{"formula": "Mg2RuGa3", "sg": "R-3m, No. 166", "xc": "PET-OMat-S (machine-learned potential)", "wavenumber of the lowest-lying optical phonon at the Brillouin zone centre (negative if imaginary) [1/cm]": 34.54}
{"formula": "ScCo2In", "sg": "Fm-3m, No. 225", "xc": "MS2", "formation enthalpy [eV/atom]": -0.31}
{"formula": "CaMgAu2Al", "sg": "I-4m2", "xc": "MACE-MPA-0 (machine-learned potential)", "formation enthalpy [eV/atom]": -0.63}
{"formula": "BaGa2", "sg": "I41/amd, No. 141", "xc": "PET-MAD-S 1.6 (machine-learned potential)", "formation enthalpy [eV/atom]": -0.54}
{"formula": "LaCuBi2", "sg": "P4/nmm, No. 129", "xc": "PBEsol", "K0 [GPa]": 65}
{"formula": "Nb3W4Mo", "sg": "P4/mmm", "xc": "PET-OMat-S (machine-learned potential)", "remark": "without LO-TO splitting", "highest Γ-point phonon frequency [1/cm]": 264}
{"formula": "CaHfGa", "sg": "P4/nmm", "xc": "PBEsol", "ρ(300 K) [micro-ohm cm]": 50.5}
{"formula": "Ta3TiC4", "sg": "Pmmm, No. 47", "xc": "HSE06", "DOS within ~0.2 eV of EF [states/eV per atom]": 0.271}
{"formula": "Pt4S2SeOTe4", "sg": "Cm, No. 8", "xc": "r2SCAN+rVV10", "volumetric mass density [g cm⁻³]": 9.741, "average nearest-neighbour interatomic distance [angstrom]": 2.473, "unit-cell edge length a [angstrom]": 20.78, "unit-cell edge length b [angstrom]": 3.815, "cell length c [angstrom]": 6.516, "lattice angle β of the conventional cell [deg]": 106.9}
{"formula": "Rb3AuI4", "sg": "Cmmm, No. 65", "xc": "HSE06", "theoretical band gap [eV]": 3.44}
{"formula": "CdHgBe2Te4", "sg": "P3m1", "xc": "DD-r2SCANH", "theoretical band gap [eV]": 1.53}
{"formula": "CsRbYInO4", "sg": "P2/m, No. 10", "xc": "PBEsol", "wavenumber of the lowest-lying optical phonon at the Brillouin zone centre (negative if imaginary) [1/cm]": 57.01, "one-third of the trace of the high-frequency dielectric tensor": 4.217, "n∞ (orientational average)": 2.054}
{"formula": "InAlPAs", "sg": "P3m1, No. 156", "case": "ε_[1-100] = -4.5%, uniaxial", "xc": "DSH", "theoretical minimum direct band gap [eV]": 1.942}
{"formula": "ordered In0.2Al0.8Sb", "sg": "Imm2, No. 44", "case": "+3% (001) biaxial strain", "xc": "r2SCAN", "wavenumber of the lowest-lying optical phonon at the Brillouin zone centre (negative if imaginary) [1/cm]": 48.17}
{"formula": "MgZrBi", "sg": "P4/nmm", "xc": "optPBE-vdW", "DOS within ~0.4 eV of EF [states/eV per atom]": 0.453}
{"formula": "Ba2Ga2TaNbO10", "sg": "P-1", "case": "-1.2% biaxial strain in the (001) plane", "xc": "PET-OMAD-S (machine-learned potential)", "volume per atom [Å³/atom]": 14.1}
{"formula": "In7PSb6", "sg": "I-4m2, No. 119", "xc": "SevenNet-0 (machine-learned potential)", "C44 [GPa]": 15.52, "ν_VRH": 0.350, "empirical-model Hv [GPa]": 1.940, "aggregate compressional wave velocity VP [km/s]": 3.242, "S-wave velocity of the polycrystalline material [km/s]": 1.556, "Debye temperature from elastic wave velocities [K]": 159.2}
{"formula": "Ga4BNP4", "sg": "R3m, No. 160", "xc": "PET-OMAD-S (machine-learned potential)", "volume per atom [Å³/atom]": 16.4}
{"formula": "ScCuAg", "sg": "I4mm, No. 107", "xc": "HISS", "DOS within ~0.2 eV of EF [states/eV per atom]": 0.310, "average vF [10⁵ m/s]": 6.315}
{"formula": "Rh2Co4AlGa5", "sg": "I4/mmm", "xc": "r2SCAN", "remark": "without LO-TO splitting", "highest Γ-point phonon frequency [1/cm]": 348}
{"formula": "Sc2ZnSnO6", "sg": "R3", "case": "+1% uniaxial strain along [0001]", "xc": "r2SCAN", "E_strain [meV per atom]": 0.685, "uniaxial tensile stress (negative in compression) [GPa]": 1.900}
{"formula": "Y4Ti4Ga3Ge", "sg": "I4mm, No. 107", "xc": "r2SCAN", "remark": "doubtful", "wavenumber of the lowest-lying optical phonon at the Brillouin zone centre (negative if imaginary) [1/cm]": 89.71}
{"formula": "Cs2GeCl5I", "sg": "I4mm", "case": "-0.75% biaxial strain in the (110) plane", "xc": "r2SCAN", "unit-cell edge length a [angstrom]": 7.702, "cell length c [angstrom]": 10.03, "volumetric mass density [g cm⁻³]": 3.588, "average nearest-neighbour interatomic distance [angstrom]": 2.673, "minimum first-shell coordination distance d_min of Cl [angstrom]": 2.292, "longest Cl–X distance (X = first-shell neighbor) [angstrom]": 2.335}
{"formula": "Ga4GeO4", "sg": "I-4", "xc": "PBEsol", "harmonic mean of the directional hole effective masses [m₀]": 2.147, "VRH shear modulus G [GPa]": 33.17, "aggregate Young's modulus Y (VRH) [GPa]": 86.99, "C11 [GPa]": 99.21, "C12 [GPa]": 51.60}
{"formula": "VNbCSn", "sg": "P-3m1, No. 164", "xc": "PET-MAD-S 1.6 (machine-learned potential)", "remark": "without LO-TO splitting", "highest Γ-point phonon frequency [1/cm]": 607}
{"formula": "La2CuAgGe2", "sg": "P-6m2", "xc": "PBEsol", "formation enthalpy [eV/atom]": -0.65}
{"formula": "Au2PdCuIn2", "sg": "P-4m2, No. 115", "xc": "r2SCAN", "volumetric mass density [g cm⁻³]": 10.96, "average nearest-neighbour interatomic distance [angstrom]": 2.735, "unit-cell edge length a [angstrom]": 3.899, "cell length c [angstrom]": 7.909, "average of the 8 shortest interatomic distances from the Pd site [angstrom]": 2.793}
{"formula": "KSbO2", "sg": "C2/c", "xc": "MACE-MPA-0+D3(BJ) (machine-learned potential)", "remark": "doubtful: it relaxed to a cell whose proportions differ from the given one's by over 8%", "volume per atom [Å³/atom]": 18.3}
{"formula": "ZnSnBi2", "sg": "I-42d, No. 122", "case": "ε_[001] = -1.5%, uniaxial", "xc": "r2SCAN", "mean transverse normal strain [%]": 0.546}
{"formula": "CsHF", "sg": "C2/m, No. 12", "case": "ε_[100] = +0.75%, uniaxial", "xc": "PBEsol", "E_strain [meV per atom]": 0.154, "uniaxial tensile stress (negative in compression) [GPa]": 0.269}
{"formula": "InGaBSb3", "sg": "Cc, No. 9", "xc": "LDA", "volume per atom [Å³/atom]": 25.4}
{"formula": "SrLaAg2Ga2", "sg": "P-3m1", "case": "+2.4% uniaxial strain along [11-20]", "xc": "r2SCAN", "volumetric mass density [g cm⁻³]": 6.394, "average nearest-neighbour interatomic distance [angstrom]": 2.909, "minimum first-shell coordination distance d_min of Sr [angstrom]": 3.430}